Simulation summary

GaGeP (P3m1) / PET-OMat-S (machine-learned potential) / lowest zone-center optical phonon frequency (negative if imaginary): 61.22 cm⁻¹
CrB-type ScSi, uniaxial strain ∥ [010]: -1% / HISS / density of states within about 0.2 eV of the Fermi energy: 0.386 states/eV per atom / mean Fermi speed: 5.925 10⁵ m/s / E_strain: 1.435 meV atom⁻¹ / tension-positive uniaxial stress: -2.632 GPa
Ru4ZrMg (F-43m) / r2SCAN (remark: without LO-TO splitting) / highest optical phonon frequency at Γ: 311 cm⁻¹
Ag2In3Sn (Fmm2) / PET-OMat-S (machine-learned potential) / compression modulus: 54 GPa
Ti2Pt2Ni2InAl (P-4m2), +1% uniaxial strain along [001] / HSE06 / density of states within about 0.2 eV of the Fermi energy: 0.514 states/eV per atom / E_strain: 0.356 meV atom⁻¹ / tension-positive uniaxial stress: 0.858 GPa
BaSF (C2/m) / r2SCAN / lowest zone-center optical phonon frequency (negative if imaginary): 72.31 cm⁻¹
Zr3Sb (Pmmn) / r2SCAN / density of states within about 0.2 eV of the Fermi energy: 0.916 states/eV per atom
RuCaO4 (I41/a), +1% biaxial strain parallel to (001) / r2SCAN0 / calculated band gap: 3.26 eV